Simulation summary

ScIn2Ga2N5 (R3m); DFT (r2SCAN); lowest Γ-point phonon frequency excluding acoustic modes (imaginary reported as negative) 54.36 1/cm
monoclinic Pb3SnS4 (C2/m, monoclinic), ε_biax = +1.5% in the (001) plane, all other strains zero; hybrid DFT (HSE06); computed minimum direct energy gap 0.716 eV